Calculated properties

When HgPt₂Po₃ (P-3m1, #164) is calculated with vdW-DF3-opt2, the ΔHf is -0.18 eV/atom.
When Bi₂Te₃ (C2/m, #12) is calculated with r2SCAN+rVV10, the ΔHf is -0.20 eV/atom. When Bi2Te3 (R-3m) is measured, the formation enthalpy is -77.4 kJ/mol (298 K).
We ran hybrid DFT (HSE06) on Nb₃Sc₁₁O₂₄ (P1, #1) and found that its ΔHf is -3.48 eV/atom.
When Ca₃Ge₂P₄ (P2₁/c, #14) is calculated with DFT (r2SCAN), the ΔHf is -0.94 eV/atom.
When MoCa₃O₆ (R-3, #148) is calculated with r2SCANh, the ΔHf is -2.92 eV/atom.
We ran DFT (r2SCAN) on Ga₄CdSb₄Se (R3m, #160) and found that its ΔHf is -0.34 eV/atom.
When Al₅O₉B (Cmc2₁, #36) is calculated with hybrid DFT (HSE06), the ΔHf is -3.07 eV/atom.
We ran DFT (r2SCAN) on ThGaSbO₆ (P312, #149) and found that its ΔHf is -2.58 eV/atom.